Q: What does a mean-field microkinetic model on rev-vdW-DF2 (worse than guessing on published processes) give for thermal ALD of PtSi on Si-terminated PtSi(011) (axes b < a < c) from Pt(CH3)2(cod), then SiH4 (doses: 10 Pa for 2 s then 100 Pa for 10 s, with 5 s purges, cod: 1,5-cyclooctadiene) (remark: this model missed its lab check; growth from the precursor alone may be false; the model has no sink for the precursor's carbon, so any that stays limits growth; saturation is unsure, as dense layers rebuild the surface; no growth of PtSi, with solid C favoured; that may be false, as this functional puts deposition too far uphill)?
A: The net Pt growth per cycle (200 °C) is 0.00 atoms/nm², the net Si growth per cycle (200 °C) is 0.00 atoms/nm², the net Pt growth per cycle (300 °C) is 0.00 atoms/nm², the net Si growth per cycle (300 °C) is 0.00 atoms/nm², the net Pt growth per cycle (400 °C) is 0.00 atoms/nm² and the net Si growth per cycle (400 °C) is 0.00 atoms/nm².